First-principles data

Crystal; Space group; System; Functional; Result
Co13Ir3; P4/mmm; -; r2SCAN meta-GGA; "density 11.72 g/cm³; mean distance to the nearest neighbour 2.462 Å; lattice constant a 5.757 Å; lattice constant c 5.738 Å; mean distance from the Co site to its first shell of neighbours 2.609 Å"
Mg8SSe7; P3m1; -; r2SCAN meta-GGA; "density 3.145 g/cm³; mean distance to the nearest neighbour 2.544 Å; lattice constant a 4.191 Å; lattice constant c 27.05 Å; mean distance from the Mg site to its 4 nearest neighbours 2.557 Å"
TiH4; C2/c; at 2 GPa; r2SCAN+D3(BJ); "density 2.761 g/cm³; mean distance to the nearest neighbour 1.799 Å; mean distance from the Ti site to its 4 nearest neighbours 1.786 Å"
Cu2TiCl6 (copper titanium chloride); R3, No. 146; -; r2SCAN+D3(BJ); "density 3.338 g/cm³; mean distance to the nearest neighbour 2.226 Å; lattice constant a 6.229 Å; lattice constant c 17.22 Å; mean distance from the Ti site to its 6 nearest neighbours 2.365 Å"
YInMn2O7 (yttrium indium manganese oxide); Imma, No. 74; -; r2SCAN meta-GGA; "density 5.984 g/cm³; mean distance to the nearest neighbour 1.952 Å; lattice constant a 6.896 Å; lattice constant b 6.990 Å; lattice constant c 9.801 Å; mean distance from the Mn site to its 6 nearest neighbours 1.898 Å"
Nb10Si7 (niobium silicide); P-31m, No. 162; -; r2SCAN meta-GGA; "density 6.882 g/cm³; mean distance to the nearest neighbour 2.575 Å; lattice constant a 7.684 Å; lattice constant c 5.312 Å; mean distance from the Si site to its first shell of neighbours 2.809 Å"
TaCo2Al intermetallic; Fm-3m, No. 225; biaxial ε_∥ = -1%, (001) plane; DFT (PBEsol); "density 10.64 g/cm³; mean distance to the nearest neighbour 2.547 Å; shortest distance from Co to its first shell of neighbours 2.547 Å; longest distance from Co to its first shell of neighbours 2.547 Å; strain normal to the (001) plane 1.099 %"
BaGe3S4; Cmmm; -; r2SCAN meta-GGA; "density 4.338 g/cm³; mean distance to the nearest neighbour 2.769 Å; lattice constant a 8.111 Å; lattice constant b 11.37 Å; lattice constant c 4.013 Å; mean distance from the Ge site to its 6 nearest neighbours 2.801 Å"
Ag2ZnO4; Fd-3m; -; r2SCAN meta-GGA; "density 6.618 g/cm³; mean distance to the nearest neighbour 2.034 Å; lattice constant a 8.848 Å; mean distance from the Ag site to its 6 nearest neighbours 2.178 Å"
Sc6LuGaO; F-43m; -; r2SCAN meta-GGA; "density 4.674 g/cm³; mean distance to the nearest neighbour 2.447 Å; lattice constant a 9.101 Å; mean distance from the Sc site to its first shell of neighbours 2.226 Å"
Cs4RbKAs2 (cesium rubidium potassium arsenide); P-6m2, No. 187; -; HSE06 hybrid DFT; "density 3.634 g/cm³; mean distance to the nearest neighbour 3.674 Å; lattice constant a 6.075 Å; lattice constant c 11.53 Å; mean distance from the As site to its 11 nearest neighbours 3.836 Å"
ZrSnPtTe6 (zirconium tin platinum telluride); Cm, No. 8; -; r2SCAN meta-GGA; "density 6.820 g/cm³; mean distance to the nearest neighbour 2.800 Å; lattice constant a 15.94 Å; lattice constant b 4.058 Å; lattice constant c 9.264 Å; β of the conventional cell 108.0 °"